| crystal | symmetry | case | method | lattice constant a [Å] | density [g/cm³] | mean distance to the nearest neighbour [Å] | mean distance from the Cr site to its 2 nearest neighbours [Å] | measured |
|---|---|---|---|---|---|---|---|---|
| Cr1 Cu1 O2 | R-3m, rhombohedral | under an applied pressure of 6 GPa | GGA-PBE | 2.926 | 5.658 | 1.822 | 1.743 | Cr1 Cu1 O2 (delafossite, R-3m) at ambient pressure: a = 2.977, c = 17.111 Å |